V3Nb3Pt2 [R32], on the lattice of Ta3Nb3Pt2; HSE06 hybrid DFT; net spin moment: 0.5 μ_B/atom
delafossite LaCuO2, -1.2% biaxial strain in the (0001) plane; rev-vdW-DF2 (remark: doubtful: the differences between the cells may be largely numerical noise or rounding); min. optical phonon freq. at Γ (imag. as negative): 105.9 1/cm
Y2AlSi2 [Immm], -1% biaxial strain in the (001) plane; HSE06 hybrid DFT (remark: without LO-TO splitting); ω_max(Γ): 405 1/cm
Cd2Zn3S3Se2 [R3m]; DFT (PBEsol); min. optical phonon freq. at Γ (imag. as negative): 28.61 1/cm
Bi6WO12 [R-3]; SevenNet-0 (machine-learned potential); min. optical phonon freq. at Γ (imag. as negative): 60.86 1/cm
BeZn4Se3Te2 [Imm2], -0.5% uniaxial strain along [010]; PET-OMat-S (machine-learned potential); elastic strain energy: 0.136 meV/atom; longitudinal stress in uniaxial tension (+) or compression (−): -0.367 GPa
PrOF [P4/nmm]; r2SCAN meta-GGA; largest local magnetic moment (spin contribution): 1.910 μ_B
Sr2Au2InAg [P1]; PET-OMAD-S (machine-learned potential); average volume per atom: 25 Å^3/atom
CsLuRuH6 [F-43m]; r2SCAN+D3(BJ)-ATM; heat of formation: -0.2 eV atom⁻¹
defect chalcopyrite cadmium aluminum selenide; HSE06 hybrid DFT (remark: without LO-TO splitting); ω_max(Γ): 374 1/cm
Cs2YbCl4 [I4/mmm], +1.5% biaxial strain in the (001) plane; DFT (PBEsol) (remark: doubtful; 4f levels left out); theoretical Eg^dir: 5.145 eV
RbScO2 [P4/nmm]; LAK; heat of formation: -3.0 eV atom⁻¹